First-principles data

Calculations on gaseous Fe(iPr-amd)2 (name: bis(N,N'-diisopropylacetamidinato)iron) with r2SCAN-D4//ωB97X-D3(BJ) yield a quintet-to-triplet electronic energy change of 0.43 eV.